DFT results

Crystal; Symmetry; Functional; Result
GaAg2La3; #123; DFT (r2SCAN); "worst-axis ρ_0λ 18.4 ×10⁻¹⁶ Ω m²; spin polarisation of the current -12 %"
AlZn2SrGe; #107; DFT (r2SCAN); "real relative permittivity (n² − k²) at 633 nm 4.1; ε″(633 nm) 19"
Ni6CaSb4; #187; DFT (r2SCAN); worst-axis ρ_0λ 18.8 ×10⁻¹⁶ Ω m²
InCsCl4; #88; hybrid DFT (HSE06); calculated band gap 5.3 eV
Cr2Mn3Te8; #164; r2SCAN+rVV10; "elastic shear modulus 22.1 GPa; elastic modulus 56.0 GPa; Poisson's coefficient ν 0.27; crystal density 6.31 g/cc; bulk modulus under hydrostatic loading 39.4 GPa; universal anisotropy index A^U 0.41"
Ti2MnTe4; #12; DFT (r2SCAN); "magnetic moment at the Mn site 4.30 Bohr magnetons; magnetic moment at the Ti site -0.73 Bohr magnetons"
LaHfIr2Al; I-4m2; DFT (r2SCAN); "average atomic basin volume of lanthanum from Bader analysis 21.2 Å^3; average atomic basin volume of hafnium from Bader analysis 14.3 Å^3; average atomic basin volume of iridium from Bader analysis 29.8 Å^3; average atomic basin volume of aluminum from Bader analysis 7.9 Å^3"
AmNaFr2Br6; #225; r2SCAN+rVV10; atomic volume 37 Å³/atom
Cd2NaRbSb2; #164; r2SCAN+rVV10; atomic volume 30 Å³/atom
Tb3PmS6; #11; r2SCAN shifted to the HSE06 gap; "long-wavelength limit of the optical refractive index n_∞ 2.50; ε_inf 6.27; optical constant n at 589 nm 2.68; long-wavelength birefringence 0.028; refractive-index anisotropy at 589 nm 0.041; absorption threshold for vertical transitions at α = 1 μm⁻¹ 2.45 eV"
LaMn6Ga2Sn4; P6/mmm; DFT (r2SCAN); largest magnetic moment from the spin density integrated over an atomic sphere 3.75 Bohr magnetons
C48H20Cl4; #2; r2SCAN+rVV10; "electron density-of-states effective mass 8.3 m_e; effective DOS N_c (T = 300 K) 6e+20 cm^-3; energy separation between the two lowest conduction bands 0.00 eV; hole effective mass m_p* 13 m_e; m*_DOS,h 7.0 m_e; N_v at room temperature 4.6e+20 cm^-3"
Mg7Eu6H26; #12; DFT (r2SCAN); magnetization 1.11 T
Th6TcPb2; P-62m; DFT (r2SCAN); "free-carrier plasma frequency 2.92 eV; Fermi-surface rms average of v_F 3.19 ×10⁵ m/s; ρ_0 × λ 19.7 ×10⁻¹⁶ Ω m²; ħω_p,min 2.35 eV; maximum Drude plasma frequency 3.80 eV; product of bulk resistivity and mean free path (ρ_0λ) along the optimal axis 12.2 ×10⁻¹⁶ Ω m²"
Ti6Ca2O11N2; #8; r2SCAN with spin–orbit coupling; "valence-band spin splitting 0.00 meV; SOC-induced conduction-band spin splitting 0.00 meV"
NiMn3; #59; DFT (r2SCAN); "3d-projected local density of states at the Fermi level per eV per manganese atom 0.22; 3d-projected local density of states at the Fermi level per eV per nickel atom 0.16"